| Crystal | Theory | Result |
|---|---|---|
| Au on Pd(100) at −2% strain, at 305 K and 0.1 ML/s | VASP (PBE) | adatom diffusion barrier on a flat terrace 0.552 eV; step-edge descent barrier 0.488 eV; common logarithm of the number of islands per square centimeter 12.74; uncoated seed fraction at a nominal thickness of 1 ML 6.82 %; fraction of atoms intermixed into the seed by exchange 0.0 % |
| Pd on Pd(100), at 390 K and 0.001 ML/s | PBE | adatom diffusion barrier on a flat terrace 0.730 eV |
| Pd/Rh(100) grown at 370 K with a flux of 0.3 ML s⁻¹ | VASP (PBE) | adatom diffusion barrier on a flat terrace 0.694 eV; step-edge descent barrier 0.729 eV; common logarithm of the number of islands per square centimeter 12.93; uncoated seed fraction at a nominal thickness of 1 ML 25.0 %; fraction of atoms intermixed into the seed by exchange 0.0 % |